Calculated properties

| crystal | space group | case | functional | remark | formation energy [eV] |
|---|---|---|---|---|---|
| Pt₃TeSe₅ | P3m1 | V_Pt× (site 2 of 3), 36-atom cell, from the pure elements | PET-OMAD-S (machine-learned potential) | doubtful: it includes the strain energy of another functional's geometry | 2.7 |
| Ti₄AlC₂As | P6̄m2 | V_Al×, 32-atom cell, from the pure elements | r2SCAN | - | 2.9 |
| vacancy-ordered double perovskite Rb2WCl6 | Fm-3m | neutral Rb vacancy, 36-atom cell, from the pure elements | r2SCAN | - | 3.1 |
| CdZn₃S₂Se₂ | P3m1 | V_Se× (next to 3 Cd and 1 Zn), 32-atom cell, from the pure elements | PBEsol | - | 1.5 |